* Ta3Nb2W3 in Immm: HSE06 mean atomic volume 17.0 Å3/atom
* HfMo2CrN4 in P3m1: MACE-MPA-0 (machine-learned potential) lowest optical phonon frequency at Γ (imaginary shown as negative) 84.35 cm^-1
* ScGaNb2O8 in P-1, (010) in-plane biaxial strain of +3%: CHGNet 0.3.0+D3(BJ) (machine-learned potential) strain energy 16.26 meV/atom, mean in-plane stress σ∥ (positive = tensile) 7.497 GPa
* K2LiSb in Cmcm: PET-MAD-S 1.6 (machine-learned potential) ΔHf -0.61 eV per atom
* Rb2CoF6 in Fm-3m, -3.6% uniaxial strain along [001], other dimensions held: r2SCAN largest single-site spin moment (m_max) 3.463 μ_B, strain energy 2.264 meV/atom, applied uniaxial stress (σ > 0 for tension) -1.221 GPa
* InBr3, sheet: PBEsol calculated Eg (direct) 3.060 eV
* In2GaTe2S in P4mm, at 4 GPa: TM reflectivity at 589 nm 40.04 %, RI at 589 nm 2.896, extinction coefficient k at 589 nm 2.034, RI at 193 nm 1.007, extinction coefficient k at 193 nm 2.233
* Nb4MoGa in P4/mcc, lattice fixed to that of Hf4MoGa: OFR2 calculated band gap Eg 0.00 eV